Calculations on Ni5PdPt6 (Cmmm) with r2SCAN yield a mean atomic volume of 13 A^3/atom.

Calculations on RbKFe2Se4 (C2) with r2SCAN+rVV10 yield a mean atomic volume of 28 A^3/atom.

With r2SCAN, we obtain for Cr12P7 (P-6) a mean atomic volume of 13 A^3/atom.

Calculations on FeRhPtCu (F-43m) with r2SCAN yield a mean atomic volume of 13 A^3/atom.

With r2SCAN, we obtain for YbAl2 (Fd-3m) a mean atomic volume of 20 A^3/atom.

With r2SCAN+rVV10, we obtain for K6CdTe4 (P63mc) a mean atomic volume of 39 A^3/atom.

With r2SCAN, we obtain for Ca4Pu3ZrN8 (R-3m) a mean atomic volume of 15 A^3/atom.

Calculations on La5PtZn2 (Pbam) with r2SCAN yield a mean atomic volume of 29 A^3/atom.

Calculations on Y5NbN6 (C2/m) with r2SCAN yield a mean atomic volume of 14 A^3/atom.

With r2SCAN, we obtain for Sr2RhIr2 (Immm) a mean atomic volume of 23 A^3/atom.

With r2SCAN+rVV10, we obtain for Rb2Cu2CrTe4 (C2/m) a mean atomic volume of 28 A^3/atom.

With r2SCAN+rVV10, we obtain for CsAg2Br2Cl (Cmcm) a mean atomic volume of 31 A^3/atom.

Calculations on BaAlF6 (R-3m) with r2SCAN yield a mean atomic volume of 14 A^3/atom.

Calculations on Ba2ZnS2F2 (P-4m2) with r2SCAN yield a mean atomic volume of 22 A^3/atom.

Calculations on RbSmHgTe3 (Cmcm) with r2SCAN+rVV10 yield a mean atomic volume of 35 A^3/atom.

With r2SCAN+U+rVV10, we obtain for TlMnPuCl6 (P-31c) a mean atomic volume of 30 A^3/atom.

Calculations on Sr3Rh7P2 (R-3m) with r2SCAN yield a mean atomic volume of 18 A^3/atom.

Calculations on CdZnO2 (Pna21) with r2SCAN yield a mean atomic volume of 14 A^3/atom.

With r2SCAN+U, we obtain for orthorhombic perovskite GdCoO3 a mean atomic volume of 11 A^3/atom.

With r2SCAN, we obtain for LaPdZn2Ga (Imm2) a mean atomic volume of 19 A^3/atom.

Calculations on VSb(PO4)2 (P21/m) with r2SCAN+U yield a mean atomic volume of 13 A^3/atom.

With r2SCAN+U+rVV10, we obtain for Cs2RbMnCl6 (I4/mmm) a mean atomic volume of 32 A^3/atom.

Calculations on Nb3SeCl7 (P3m1) with r2SCAN+rVV10 yield a mean atomic volume of 23 A^3/atom.

With r2SCAN, we obtain for Y6Ru5Pd (Immm) a mean atomic volume of 20 A^3/atom.

Calculations on La2Pt3AuSn4 (P-4m2) with r2SCAN yield a mean atomic volume of 23 A^3/atom.

With r2SCAN+rVV10, we obtain for CsRb(SeH)2 (Pm) a mean atomic volume of 30 A^3/atom.

With r2SCAN+U, we obtain for SmBiNi2O6 (R3) a mean atomic volume of 12 A^3/atom.

Calculations on CaIrSi (Pnma) with r2SCAN yield a mean atomic volume of 18 A^3/atom.

With r2SCAN, we obtain for Li3Pu3VS8 (R-3m) a mean atomic volume of 21 A^3/atom.

Calculations on Sn4GeTe5 (I4) with r2SCAN+rVV10 yield a mean atomic volume of 31 A^3/atom.

Calculations on C16H17NO2S (P-1) with r2SCAN+rVV10 yield a mean atomic volume of 9 A^3/atom.

Calculations on CaMg6Al (Amm2) with r2SCAN yield a mean atomic volume of 24 A^3/atom.